DFT (r2SCAN) gives SrMgIn2 [Pnma] an elastic constant (C11) of 62.5 GPa, an elastic constant (C12) of 26.2 GPa, an elastic constant (C13) of 19.0 GPa, an elastic constant (C22) of 71.1 GPa, an elastic constant (C23) of 28.3 GPa and an elastic constant (C33) of 73.1 GPa. DFT (r2SCAN) gives Li5CuSe3 [C2/c] a formation energy of -1.19 eV per atom.